{"formula": "ullmannite-type IrBiTe", "xc": "r2SCAN", "νH": 0.243, "aggregate compressional wave velocity VP [km/s]": 4.213, "transverse sound velocity vt of the polycrystalline aggregate [km/s]": 2.456, "ΘD (elastic) [K]": 282.6}
{"formula": "HfRu3B", "sg": "Pm-3m, #221", "xc": "PBEsol", "νH": 0.252, "aggregate compressional wave velocity VP [km/s]": 6.243, "transverse sound velocity vt of the polycrystalline aggregate [km/s]": 3.595, "ΘD (elastic) [K]": 499.1}
{"formula": "Ti2WPt", "sg": "Fm-3m, #225", "xc": "HSE06", "νH": 0.289, "aggregate compressional wave velocity VP [km/s]": 5.346, "transverse sound velocity vt of the polycrystalline aggregate [km/s]": 2.910, "ΘD (elastic) [K]": 389.4}
{"formula": "CaAlF6", "sg": "Fm-3m, #225", "xc": "vdW-DF-cx", "νH": 0.340}
{"formula": "Fe3Ni3Sb2As", "sg": "P-6, #174", "xc": "PBEsol", "remark": "not the ground state", "νH": 0.383, "aggregate compressional wave velocity VP [km/s]": 4.206, "transverse sound velocity vt of the polycrystalline aggregate [km/s]": 1.831, "ΘD (elastic) [K]": 256.0}
{"formula": "Zn2PbO4", "sg": "Fd-3m, #227", "xc": "HSE06", "νH": 0.368, "aggregate compressional wave velocity VP [km/s]": 5.248, "transverse sound velocity vt of the polycrystalline aggregate [km/s]": 2.400, "ΘD (elastic) [K]": 350.3}
{"formula": "HfTaWMo", "sg": "Cmm2, #35", "xc": "PBEsol", "νH": 0.356, "aggregate compressional wave velocity VP [km/s]": 4.400, "transverse sound velocity vt of the polycrystalline aggregate [km/s]": 2.083, "ΘD (elastic) [K]": 271.0}
{"formula": "Ba2LuAsO6", "sg": "Fm-3m, #225", "xc": "vdW-DF2", "νH": 0.234, "aggregate compressional wave velocity VP [km/s]": 5.795, "transverse sound velocity vt of the polycrystalline aggregate [km/s]": 3.417, "ΘD (elastic) [K]": 460.7}
{"formula": "KPd2H", "sg": "Fd-3m", "xc": "optB88-vdW", "νH": 0.376, "aggregate compressional wave velocity VP [km/s]": 3.679, "transverse sound velocity vt of the polycrystalline aggregate [km/s]": 1.638, "ΘD (elastic) [K]": 211.8}
{"formula": "vacancy-ordered double perovskite Cs2TeCl6", "xc": "PBEsol", "νH": 0.265, "aggregate compressional wave velocity VP [km/s]": 2.332, "transverse sound velocity vt of the polycrystalline aggregate [km/s]": 1.319, "ΘD (elastic) [K]": 138.3}
{"formula": "V2MoIr", "sg": "Fm-3m", "xc": "optB86b-vdW", "νH": 0.310, "aggregate compressional wave velocity VP [km/s]": 5.997, "transverse sound velocity vt of the polycrystalline aggregate [km/s]": 3.145, "ΘD (elastic) [K]": 435.9}
{"formula": "Yb6LuScO2", "sg": "Fm-3m, #225", "xc": "PBEsol", "νH": 0.260, "aggregate compressional wave velocity VP [km/s]": 3.126, "transverse sound velocity vt of the polycrystalline aggregate [km/s]": 1.781, "ΘD (elastic) [K]": 209.6}
{"formula": "NbOsBi", "sg": "F-43m, #216", "xc": "HSE12", "νH": 0.341, "aggregate compressional wave velocity VP [km/s]": 4.643, "transverse sound velocity vt of the polycrystalline aggregate [km/s]": 2.280, "ΘD (elastic) [K]": 278.8}
{"formula": "TaW2Mo", "sg": "Pm, #6", "xc": "PBEsol", "νH": 0.306, "aggregate compressional wave velocity VP [km/s]": 5.201, "transverse sound velocity vt of the polycrystalline aggregate [km/s]": 2.751, "ΘD (elastic) [K]": 363.3}
{"formula": "LaY2Ga", "sg": "Pmm2, #25", "xc": "PBEsol", "νH": 0.339, "aggregate compressional wave velocity VP [km/s]": 3.188, "transverse sound velocity vt of the polycrystalline aggregate [km/s]": 1.575, "ΘD (elastic) [K]": 174.6}
{"formula": "Mg6Si2N", "sg": "Fm-3m, #225", "xc": "PBEsol", "νH": 0.234, "aggregate compressional wave velocity VP [km/s]": 7.240, "transverse sound velocity vt of the polycrystalline aggregate [km/s]": 4.267, "ΘD (elastic) [K]": 550.4}
{"formula": "Fr2KYCl6", "sg": "Fm-3m, #225", "xc": "LDA+SOC", "νH": 0.323, "aggregate compressional wave velocity VP [km/s]": 3.021, "transverse sound velocity vt of the polycrystalline aggregate [km/s]": 1.545, "ΘD (elastic) [K]": 162.4}
{"formula": "LaYPd2", "sg": "Amm2, #38", "xc": "PBEsol", "νH": 0.359, "aggregate compressional wave velocity VP [km/s]": 3.843, "transverse sound velocity vt of the polycrystalline aggregate [km/s]": 1.801, "ΘD (elastic) [K]": 212.2}
{"formula": "SnCoGe", "sg": "F-43m, #216", "xc": "LDA", "νH": 0.367, "aggregate compressional wave velocity VP [km/s]": 4.636, "transverse sound velocity vt of the polycrystalline aggregate [km/s]": 2.122, "ΘD (elastic) [K]": 280.4}
{"formula": "SrZrCu2Zn2", "sg": "P-3m1", "xc": "PBEsol", "νH": 0.324, "aggregate compressional wave velocity VP [km/s]": 4.051, "transverse sound velocity vt of the polycrystalline aggregate [km/s]": 2.066, "ΘD (elastic) [K]": 257.0}
{"formula": "Cd6HfO8", "sg": "Fm-3m, #225", "xc": "MACE-MPA-0 (machine-learned potential)", "νH": 0.332, "aggregate compressional wave velocity VP [km/s]": 4.700, "transverse sound velocity vt of the polycrystalline aggregate [km/s]": 2.356, "ΘD (elastic) [K]": 323.4}
{"formula": "Ba2TiTaO6", "sg": "Fm-3m, #225", "xc": "PBEsol", "νH": 0.254, "aggregate compressional wave velocity VP [km/s]": 6.516, "transverse sound velocity vt of the polycrystalline aggregate [km/s]": 3.741, "ΘD (elastic) [K]": 525.2}
{"formula": "Sr2YFeO6", "sg": "Fm-3m, #225", "xc": "HSEsol", "remark": "not the ground state", "νH": 0.298, "aggregate compressional wave velocity VP [km/s]": 6.960, "transverse sound velocity vt of the polycrystalline aggregate [km/s]": 3.732, "ΘD (elastic) [K]": 534.2}
{"formula": "Pd7Sb", "sg": "Fm-3m, #225", "xc": "HSEsol", "νH": 0.429, "aggregate compressional wave velocity VP [km/s]": 4.408, "transverse sound velocity vt of the polycrystalline aggregate [km/s]": 1.552, "ΘD (elastic) [K]": 213.1}